compound & symmetry & system & functional & result \\
\hline
wurtzite AlP & P63mc & (10-10) surface, 6.7 Å film & LDA & electron affinity χ 4.18 eV \\
tetragonal scandium indium nitride Sc$_{3}$In$_{2}$N$_{5}$ & No. 139 & - & PBEsol & unit-cell edge length a 3.209 Å; c lattice constant 22.90 Å; theoretical density 6.120 g cm⁻³; nearest-neighbor distance averaged over all atoms 2.238 Å; minimum nearest-neighbour distance 2.191 Å \\